Simulation summary

compound & space group & case & functional & remark & result \\
\hline
GaAl$_{7}$N$_{8}$ & Cm, No. 8 & substitutional In on the Ga site (InGa), chemically ordered alloy & r²SCAN & - & Bader charge of the In atom in charge state 0 1.56 e \\
Al$_{7}$BN$_{8}$ & Cm, No. 8 & substitutional In on the Al site (InAl), chemically ordered alloy, 4b site, 4 N neighbors, mean bond length 1.90 Å & r²SCAN & - & Bader charge of the In atom in charge state +2 1.57 e; Bader charge of the In atom in charge state 0 1.54 e; Bader charge of the In atom in charge state -1 1.23 e; Bader charge of the In atom in charge state -2 0.71 e \\
ScAl$_{7}$N$_{8}$ & Cm, No. 8 & substitutional In on the Sc site (InSc), chemically ordered alloy & r²SCAN & - & Bader charge of the In atom in charge state 0 1.55 e \\
3C-SiC & F-43m & In on C's site & r²SCAN & - & Bader charge of the In atom in charge state +4 0.32 e; Bader charge of the In atom in charge state 0 -0.43 e; Bader charge of the In atom in charge state -1 -0.58 e \\
fluorinated bixbyite In2O3(111), with 3.4 F per nm² & - & top In atom (originally bonded to 3 O and 3 F) carrying 3 CH3 (the surface has 3 F fewer), 1.78 nm² cell & r2SCAN+rVV10 & a state may be metastable & In Bader charge 1.36 e; Σq_Bader over the ligands -1.01 e; displacement of the In atom away from the surface 3.30 Å; shortest In-surface bond distance, d$_{min}$ 2.18 Å; number of bonds anchoring the indium atom to the surface that remain 1 \\
B-Ta2O5 & C2/c & In on Ta's site & r²SCAN & - & Bader charge of the In atom in charge state 0 2.07 e; Bader charge of the In atom in charge state -2 2.07 e \\
H-covered AlN(0001)-2×2 with N adatoms & - & neutral In atom on Al's site, 1.00 nm² cell & r2SCAN+rVV10 & charges from the smooth valence density & Bader charge of the In atom (in the top atomic layer (a covered site)) 1.34 e; Bader charge of the In atom (in the top atomic layer (a site that bears an adatom)) 1.50 e; Bader charge of the In atom (in the third atomic layer) 1.50 e; Bader charge of the In atom (in the fifth atomic layer) 1.52 e \\
zinc-blende BP & F-43m & In on B's site & r²SCAN & - & Bader charge of the In atom in charge state 0 0.80 e \\